compound  symmetry  case  theory  atomic volume [Å3/atom]
rhombohedral NiRhSi4  R-3m  -  PBEsol  14
Li3SeH  Pm-3m  -  mBEEF  12
monoclinic Hg2STe3Zn2  Pm  at 2 GPa  HSE06  29
tetragonal ordered CdTe0.5S0.5  P-4m2  -  SCAN+rVV10  29